Calculated properties

Compound  Symmetry  Case  Theory  Remark  Result
3C-SiC  -  O replacing C adjacent to a H interstitial (O_C–H_i), most stable configuration of each charge state  HSE06 hybrid DFT  the pair may not be bound; not checked against measurements  relaxation volume (charge +3, Fermi level at the valence band top) 1.1 Å³; relaxation volume (charge +3, Fermi level at the conduction band bottom) -0.1 Å³; slope of the formation energy with tensile biaxial strain in the (001) plane (charge +3, Fermi level at the valence band top, minimum over orientations) -44 meV/%; slope of the formation energy with tensile biaxial strain in the (001) plane (charge +3, Fermi level at the valence band top, maximum over orientations) -9 meV/%; slope of the formation energy with tensile strain under uniaxial stress along [110] (charge +3, Fermi level at the valence band top, minimum over orientations) -47 meV/%; slope of the formation energy with tensile strain under uniaxial stress along [110] (charge +3, Fermi level at the valence band top, maximum over orientations) 16 meV/%
diamond cubic Si  Fd-3m  N on Si's site next to interstitial Ni, in its lowest form at each charge  HSE06 hybrid DFT  -  relaxation volume (charge +1, Fermi level at the valence band top) -12.1 Å³; relaxation volume (charge +1, Fermi level at the conduction band bottom) -15.0 Å³; slope of the formation energy with tensile biaxial strain in the (001) plane (charge +1, Fermi level at the valence band top, minimum over orientations) 79 meV/%; slope of the formation energy with tensile biaxial strain in the (001) plane (charge +1, Fermi level at the valence band top, maximum over orientations) 118 meV/%; slope of the formation energy with tensile strain under uniaxial stress along [110] (charge +1, Fermi level at the valence band top, minimum over orientations) -18 meV/%; slope of the formation energy with tensile strain under uniaxial stress along [110] (charge +1, Fermi level at the valence band top, maximum over orientations) 95 meV/%